Computed values

When a Zn atom (with a share of the trapped electrons; neighbours O at 1.97, 2.03 and 2.10 Å; nearest metal Zn at 2.56 Å; 1.56 Å from the defect) at an O vacancy (charge 0; the missing O was bonded to 4 Zn; nearest metals Zn at 1.6 Å, Zn at 1.7 Å, Zn at 1.8 Å, Zn at 2.5 Å and In at 3.0 Å) in indium zinc oxide (amorphous, 1 In per 5 Zn) is calculated with r2SCAN meta-GGA (remark: such values missed their lab check; a learned potential made the glass; it may ionize in a larger cell), the C_Q(⁶⁷Zn) is 14.0 MHz and the EFG asymmetry parameter η is 0.64. When a Ga atom (bonded to 5 O; 3.42 Å from the defect) at an O vacancy (charge +2; the missing O was bonded to 3 Ga; nearest metals Ga at 1.5 Å, Ga at 2.0 Å, Ga at 2.8 Å, Ga at 3.0 Å and Ga at 3.4 Å) in amorphous Ga-Zn oxide (Ga:Zn = 5:1) is calculated with r2SCAN meta-GGA (remark: not checked against measurements; a learned potential made the glass; without the cell's charged background, about 0.2 eV higher per unit of positive charge; with the core hole its sign may differ), the initial-state Ga 1s binding energy relative to the average for gallium in the defect-free film is 0.17 eV and the Ga 1s binding energy shift without final-state effects, relative to the same atom in the absence of the defect is 0.14 eV. When the Al-Al pair (AlSn–AlSn) in rutile stannic oxide [P4_2/mnm, #136] (charge -1, spin 1/2, about Cs symmetry, nucleus: O with 2 Al at 2.11 to 2.16 Å and 1 Sn at 2.21 Å, with the most spin) is calculated with HSE06 hybrid DFT, the principal component of A(¹⁷O) with the smallest absolute value is 77.3 MHz, the intermediate-magnitude principal value of the ¹⁷O hyperfine tensor is 80.7 MHz, the largest-magnitude principal value of the ¹⁷O hyperfine tensor is -318 MHz and the core correction A1c to the ¹⁷O Fermi-contact hyperfine coupling is 114 MHz. When the Bi-As pair (BiGe–AsGe) in germanium (net spin 1 μB at charge +1 and 0 μB at charge 0) is calculated with HISS (remark: one charge is never the lowest (negative U); it has rearranged away from the named sites; one vibration describes it poorly; from an extrapolated curve; such values missed their lab check), the Huang–Rhys factor on the q = 0 potential energy surface, starting from the q = +1 structure is 43. When aqueous-phase scission of the indium–phosphorus bond in In(OH)2(H2O)-PH2 (a molecular model for InP) by the OH⁻ ion (no further explicit waters, etchant at 1 mol/L, hydrolysis) is calculated with DLPNO-CCSD(T)/CBS//B3LYP-D4 plus ωB97M-V/SMD solvation (remark: this method missed its lab check; includes the metal's uptake of water; the metal may hold too few waters; with so few waters the separated reactants lie too high, so the etchant seems too reactive), the free energy of the pre-reaction complex with respect to the isolated reactants at 25 °C is -78.4 kJ/mol, the ΔG(TS1) vs. separated reactants (In-O forms, In-P breaks, 25 °C) is 27.6 kJ/mol, the free energy of intermediate INT relative to the separated reactants, cleaved bond and no new ligand other than water on the metal, 25 °C is 21.5 kJ/mol and the ΔGPC relative to isolated reactants (T = 25 °C) is -52.7 kJ/mol. When a parallel bilayer of MoSi2N4 in AbBcBbA AbBcBbA stacking (at -4% biaxial strain, sites lettered from the bottom, anions in capitals) is calculated with optB86b-vdW (remark: not checked against measurements), the energy vs. the AbBcBbA BcCaCcB stacking is 45.11 meV per unit cell and the interlayer gap Δz between the interfacial atomic planes is 3.367 Å. We ran HSE06 on r2SCAN geometries on a Zn atom (bonded to 4 O and 1 H; to 4 O without the defect; 2.17 Å from the defect) at an O vacancy with one H 2.4 Å away (charge -1; as H on metal; the missing O was bonded to 1 In and 2 Zn; the metals nearest to the vacant site are Zn at 1.5 Å, Zn at 1.6 Å, In at 2.4 Å, Zn at 2.8 Å and Zn at 2.9 Å) in amorphous oxide with a metal composition of In:Ga:Zn = 5:1:6 (remark: such values missed their lab check; a learned potential made the glass; it may ionize in a larger cell; metals trap two of the electrons, and in HSE06 such forms are almost never as stable as charge +1) and found that its C_Q(⁶⁷Zn) is 20.1 MHz. We ran r2SCAN with semicore states on a Ga atom (bonded to 6 O at 1.92 to 2.16 Å) in amorphous oxide with a metal composition of In:Ga:Zn = 1:2:1 (defect-free, quenched sample 8) (remark: such values missed their lab check; a learned potential made the glass) and found that its ⁷¹Ga C_Q is -8.8 MHz. We ran RPBE on r2SCAN geometries on Pt hopping between interstitial positions in trimolybdenum silicide [Pm-3n, #223] (remark: not checked against measurements; a lower, disordered structure isn't counted) and found that its 3D migration barrier is 1.37 eV and its transition-state solution energy of Pt, highest saddle, vs. elemental bulk Pt is 6.68 eV. We ran rev-vdW-DF2//r2SCAN+rVV10 on the etch step (*O)3Si(OSi(CH3)3) + HF(g) + HF(g) → (*O)2SiF(OSi(CH3)3) + *OH + HF(g) (HF breaking the Si-O back bond, with a second HF as the proton's relay) on amorphous SiO2 with 2.1 OSiMe3 and 2.1 OH per nm² (at the Si that starts bonded to O at 1.60, O at 1.60, O at 1.66 and O at 1.66 Å, whose 1.66 Å bond breaks, 1.45 nm² cell) (remark: not checked against measurements; one patch of a glass that a learned potential made; one site of one small amorphous model; the reference surface relaxed to a lower form) and found that its total adsorption energy of the two co-adsorbed reactants (negative for exothermic adsorption) is -0.93 eV, its reaction energy from separated reactants to separated products is -0.75 eV, its reaction energy from separated reactants to separated products at the most favorable site found is -1.33 eV and its relative energy of the adsorbed product state (separated reactants = 0) is -1.26 eV. When cleavage on the (10-10) plane of BN [P63mc] (wurtzite structure, cut between atomic planes 1.47 Å apart, with B and N outermost on both sides) is calculated with HSE06 on r2SCAN geometries (remark: not checked against measurements), the relaxed cleavage energy (sum over both faces, 1×1 cell) is 4.37 J m⁻². When the band of the symmetric N-H stretch of weakly hydrogen-bonded NH2 bonded to Hf and Si (one mode per cell) at the reacting site before the step N-Hf(NH2)(NMe2)2* + NH3 → N-Hf(NH2)2(NMe2)* + HNMe2 (earlier: Hf(NMe2)4 binds at N-H and loses NMe2 as HNMe2, then NH3 replaces the grafted group's NMe2 with NH2, releasing HNMe2) on β-Si3N4(0001) with 6.0 NH2 and 6.0 NH per nm² (1.5 nm² cell) is calculated with r2SCAN+rVV10, the avg. bond length (stretching bonds) is 1.017 Å, the Cartesian interatomic force constant along the bond is 40.0 eV/Å² and the H···N H-bond distance is 2.59 Å. We ran ωB97X-D3(BJ) on the transition state of the gas-phase ligand exchange Sb(N(CH3)2)3 + AlH3 → SbH(N(CH3)2)2 + AlH2(N(CH3)2) (singlet path) and found that its breaking Sb–N bond length is 2.42 Å, its MBO(Sb–N) for the breaking bond is 0.36, its breaking Al–H bond length is 1.71 Å, its MBO(Al–H) for the breaking bond is 0.47, its Sb-H distance (forming bond) is 1.95 Å and its Sb–H Mayer bond order (forming bond) is 0.43. When Co(CH2CHCH2)(CO)3(ad) → Co(CH2CHCH)(CO)3(ad) + H(ad) on Co/Si-terminated CoSi(100) precovered with CO at 3.8 × 10¹⁴ cm⁻² (1.56 nm² cell) is calculated with harmonic transition-state theory on RPBE//rev-vdW-DF2, the lg(k_fwd/s⁻¹) at 200 °C is 0.9, the lg(k_fwd/s⁻¹) at 300 °C is 3.0, the lg(k_fwd/s⁻¹) at 400 °C is 4.5, the log10 of the reverse rate constant in s⁻¹ at 300 °C, per site at unit coverages is -2.0 and the log10 γ (reaction probability per gas-phase collision with the surface, no blocking by the layer, 300 °C) is -18.0. When Co_i at the core of the undissociated screw dislocation in silicon [Fd-3m, #227] (Burgers vector 1/2⟨110⟩, line along ⟨110⟩, core structure: glide set, reconstructed with a double period, one defect per 15.4 Å of line) is calculated with HSE06 on r2SCAN geometries (remark: the same calculation in r2SCAN missed its lab check; for the charge and state that HSE06 prefers; the clean core has a lower form, which was corrected for), the Eb to the dislocation (Eb > 0 attractive), EF − E_VBM = 0.22 eV is 0.07 eV and the Eb to the dislocation (Eb > 0 attractive), EF − E_VBM = 0.95 eV is 0.39 eV. When an O atom (in CH3O; bonded to C, and to C of the surface) of reacted MeOH (split into CH3O (on C) and H (on C)) on diamond(100)-2×1, clean, symmetric-dimer model (coverage 0.99 per nm²) is calculated with HSE06 ΔSCF on r2SCAN+rVV10 geometries (remark: other products may be lower), the O 1s core ionization energy (relative to the vacuum level of the surface with no adsorbate, calibrated using one experimental peak) is 538.07 eV.